crystal, case, method, remark, result
a 3-layer stack of GaSe in AbbA BccB AbbA stacking, "sites lettered from the bottom, anions in capitals", rev-vdW-DF2, not checked against measurements, mean electrostatic potential at layer 2's atoms minus layer 1's (from the bottom) -15.1 mV; mean electrostatic potential at layer 3's atoms minus layer 2's (from the bottom) 15.1 mV
4H-SiC, "carbon-site chromium (Cr_C), 4H polytype, quasi-cubic (k) C site, charge +1, 3 unpaired electrons, Cr relaxed off the site, like an interstitial beside a vacancy, no free-carrier scattering, 1e20 defects/cm³, averaged over directions", r2SCAN + T-matrix and Boltzmann transport, this method missed its lab check on dopants that give free carriers; the defect's scattering is probably a little low; leaves out scattering by the defect's spin or reorientation, lattice thermal conductivity at 300 K (free paths limited by boundaries to 20 nm) 21.4 W/(m K); lattice thermal conductivity at 300 K (free paths limited by boundaries to 100 nm) 39.8 W/(m K); lattice thermal conductivity at 300 K (free paths limited by boundaries to 1000 nm) 66.1 W/(m K)
"NH2/NH-terminated amorphous Si3N4 (4.3 NH2/nm², 4.3 NH/nm²)", "iodoethane adsorbed, 1.16 nm² cell", ωB97M-V//r2SCAN+rVV10, not checked against measurements; one patch of a glass that a learned potential made; the slab has a lower form, molecular adsorption energy (negative if bound) -0.62 eV
gaseous TiCl(NH3), name: amminechlorotitanium, ωB97M-V//ωB97X-D3(BJ), not checked against measurements; a ground state's spin is unsure; spin-contaminated, vertical electron affinity 0.62 eV; adiabatic electron affinity 0.69 eV